At the PET-OMat-S (machine-learned potential) level, Th2FeReB8 (Amm2, #38) shows a VRH shear modulus G of 166.7 GPa, an E_Hill of 399.2 GPa, a highest Γ-point phonon frequency of the simulation cell of 910.4 1/cm, a ΔH_mix relative to ThReB4 (Cmmm) and ThFeB4 (Cmmm) of 4.109 meV/atom, a Voigt-Reuss-Hill Poisson ratio ν_VRH of 0.197 and a vL (polycrystal) of 6.605 km/s.

At the PET-OMat-S (machine-learned potential) level, Si3Ge3N8 (C2) shows a VRH shear modulus G of 127.4 GPa, an E_Hill of 319.2 GPa, a highest Γ-point phonon frequency of the simulation cell of 892.9 1/cm and a ΔH_mix relative to Ge3N4 (I-43d) and Si3N4 (I-43d) of 0.800 meV/atom.

At the MACE-MPA-0 (machine-learned potential) level, MnCoNi (P3m1, #156) shows a VRH shear modulus G of 81.92 GPa, an E_Hill of 208.1 GPa, an elastic stiffness coefficient c11 of 270.5 GPa, an elastic stiffness coefficient c12 of 94.09 GPa, an elastic stiffness coefficient c13 of 79.04 GPa and an elastic stiffness coefficient c33 of 313.9 GPa.

At the rigid-ion Morse (force field) level, ordered Mg0.6Zn0.4O (C2/m, #12) shows a VRH shear modulus G of 105.3 GPa and an E_Hill of 263.6 GPa.

At the PBEsol level, CdSnAsP (Cc) shows a VRH shear modulus G of 26.53 GPa, an E_Hill of 69.22 GPa, a highest Γ-point phonon frequency of the simulation cell of 323.6 1/cm, a Voigt-Reuss-Hill Poisson ratio ν_VRH of 0.305, a vL (polycrystal) of 4.226 km/s and a speed of sound (shear waves, polycrystal) of 2.239 km/s.

According to r2SCAN+D3(BJ), Sc4AlGaN6 (C2/m, #12) has a VRH shear modulus G of 152.8 GPa, an E_Hill of 374.0 GPa, a ΔH_mix relative to Sc2AlN3 (Immm) and Sc2GaN3 (Immm) of -1.049 meV/atom, a Voigt-Reuss-Hill Poisson ratio ν_VRH of 0.224, a vL (polycrystal) of 9.494 km/s and a speed of sound (shear waves, polycrystal) of 5.665 km/s.

At the PET-OMat-S+D3(BJ) (machine-learned potential) level, Cd3Br4Cl2 (P-1) shows a VRH shear modulus G of 8.95 GPa, an E_Hill of 23.19 GPa and a Voigt-Reuss-Hill Poisson ratio ν_VRH of 0.296.

According to PBEsol, InAl3Ga2N6 (Cm, #8) has a VRH shear modulus G of 99.19 GPa, an E_Hill of 252.2 GPa and a ΔH_mix relative to InGa5N6 (Cm) and InAl5N6 (Cm) of -0.677 meV/atom.

At the MACE-MPA-0 (machine-learned potential) level, Co4Pd (Immm, #71) shows a VRH shear modulus G of 90.80 GPa and an E_Hill of 233.5 GPa.

According to PET-OMAD-S (machine-learned potential), Ti4CN3 (Pm-3m, #221) has a VRH shear modulus G of 182.0 GPa, an E_Hill of 448.9 GPa, a ΔH_mix relative to TiN (Fm-3m) and TiC (Fm-3m) of -32.01 meV/atom, a Voigt-Reuss-Hill Poisson ratio ν_VRH of 0.233, a vL (polycrystal) of 9.827 km/s and a speed of sound (shear waves, polycrystal) of 5.798 km/s.

At the PET-OMat-S (machine-learned potential) level, TiNb2Al9 (C2/m, #12) shows a VRH shear modulus G of 88.21 GPa, an E_Hill of 212.3 GPa, a Voigt-Reuss-Hill Poisson ratio ν_VRH of 0.203, a vL (polycrystal) of 7.577 km/s, a speed of sound (shear waves, polycrystal) of 4.623 km/s and a θD^el of 603.5 K.

At the MACE-MPA-0 (machine-learned potential) level, HfTh3Pd12 (P-3m1, #164) shows a VRH shear modulus G of 60.31 GPa, an E_Hill of 160.4 GPa, a highest Γ-point phonon frequency of the simulation cell of 174.3 1/cm, a ΔH_mix relative to ThPd3 (P63/mmc) and HfPd3 (P63/mmc) of 6.003 meV/atom, a Voigt-Reuss-Hill Poisson ratio ν_VRH of 0.330 and a vL (polycrystal) of 4.383 km/s.